Calculated properties

zinc-blende GaAs [F-43m], Mg on Ga's site next to Se on As's site, charge 0, atom: Mg with 3 As at 2.53 Å and 1 Se at 2.59 Å, part of the defect by PBEsol ΔSCF on r²SCAN geometries (remark: such values missed their lab check, which had only other elements; one k-point can split like atoms by about 0.3 eV; the frozen core may make Mg's shifts 10 to 20% too large) => Mg 2p BE shift referenced to the magnesium-on-gallium defect with charge -1 0.61 eV